{"compound": "film of trigonal Ni2In3(0001) on rhombohedral Al4C3(0001)", "method": "r²SCAN+rVV10", "remark": "this method failed a lab check: work of separation", "work per unit area to separate the interface into two free surfaces [J/m²]": 0.700}
{"compound": "film of C15 MgCu2(111) on α-AlAsO4(0001)", "method": "r²SCAN+rVV10", "closest atomic contact across the interface [Å]": 1.94, "interfacial dipole energy [eV]": -1.06}
{"compound": "film of orthorhombic Ca2Si(100) on zircon-type ZrSiO4(110)", "method": "r²SCAN+rVV10", "work per unit area to separate the interface into two free surfaces [J/m²]": 0.837, "closest atomic contact across the interface [Å]": 2.23, "interfacial dipole energy [eV]": -1.34}
{"compound": "film of cubic ZrRu(100) on wurtz-stannite Cu2HgSiSe4(010)", "method": "r²SCAN+rVV10", "remark": "this method failed a lab check: work of separation", "work per unit area to separate the interface into two free surfaces [J/m²]": 2.71}
{"compound": "film of cubic TiN(100) on zinc-blende ZnTe(100)", "method": "r²SCAN+rVV10", "remark": "this method failed a lab check: work of separation", "work per unit area to separate the interface into two free surfaces [J/m²]": 0.904}
{"compound": "Pnma SrH2(001) on P42/mnm TiO2(110)", "method": "r²SCAN+rVV10", "work per unit area to separate the interface into two free surfaces [J/m²]": 1.01, "closest atomic contact across the interface [Å]": 1.84, "interfacial dipole energy [eV]": -1.75}
{"compound": "CsIr2Sb2", "space_group": "I4/mmm", "method": "r²SCAN+rVV10", "adhesion energy per unit area on MgO(001) at the r²SCAN+rVV10 level [J/m²]": 0.20, "interfacial energy with MgO(001) (r2SCAN+rVV10) [J/m²]": 1.49, "Wad/W_coh with MgO(001) (r²SCAN+rVV10)": 0.23}
{"compound": "hexagonal PtSn(10-10) contact on cubic GaAs(110)", "method": "r²SCAN+rVV10 with HSE06 band edges", "remark": "this method failed a lab check: a barrier's change between two metals on one substrate", "Ec − EF at the interface [eV]": 1.20, "EF − Ev at the interface [eV]": 0.106}
{"compound": "cementite (Fe3C)", "space_group": "Pnma", "method": "DFT (r2SCAN)", "max. atomic moment [Bohr magnetons]": 2.45, "μ0M [T]": 2.11, "absolute value of the spin polarization at EF [%]": 42, "FM stabilisation energy against the most favourable competing order [meV per magnetic atom]": 130, "observed": "saturation magnetisation 1.24 T (cementite)"}
{"compound": "Ta/InGaP2(001) interface", "method": "r²SCAN with HSE06 band edges", "remark": "this method failed a lab check: a barrier's change between two contacts on one III–V crystal; this method failed a lab check: a barrier's change between two nitrides or other such compounds on Si or Ge", "Ec − EF at the interface [eV]": 0.910, "EF − Ev at the interface [eV]": 0.823}
{"compound": "Fm-3m CdF2(111) on P63/mmc BN(0001)", "method": "r²SCAN+rVV10 with HSE06 band edges", "valence band offset (film relative to the substrate) [eV]": -2.56, "conduction band offset (film relative to the substrate) [eV]": -2.85}
{"compound": "film of orthorhombic W2C(101) on post-perovskite CaPtO3(010)", "method": "r²SCAN+rVV10", "closest atomic contact across the interface [Å]": 1.83, "interfacial dipole energy [eV]": -2.24}
{"compound": "film of cubic CoAl(110) on hexagonal PdTe(10-10)", "method": "r²SCAN+rVV10", "work per unit area to separate the interface into two free surfaces [J/m²]": 2.35, "closest atomic contact across the interface [Å]": 2.42, "contact potential Vc [eV]": 0.0199}
{"compound": "bilayer with SrFI on top of Mo0.5W0.5S2", "method": "r²SCAN+rVV10 with HSE06 band edges", "conduction band offset (top layer relative to the bottom layer) [eV]": 2.21}
{"compound": "C2/c SrSiO3(10-1) on Fm-3m K2PtCl6(100)", "method": "r²SCAN+rVV10 with HSE06 band edges", "valence band offset (film relative to the substrate) [eV]": 0.00528, "conduction band offset (film relative to the substrate) [eV]": 3.54}
{"compound": "Pbca HfO2(011) on P-3m1 Cs2PtC2(10-10)", "method": "r²SCAN+rVV10 with HSE06 band edges", "valence band offset (film relative to the substrate) [eV]": -3.40, "conduction band offset (film relative to the substrate) [eV]": 1.10}